Formula; System; Method; Si-C distance (forming bond) [Å]; Si-C Mayer bond order (forming bond)
transition structure for formation of TiCl3I and SiH2ICH3 via gas-phase ligand exchange of Ti(CH3)Cl3 with SiH2I2; reaction path with spin multiplicity 1; ωB97X-D3(BJ); 2.07; 0.70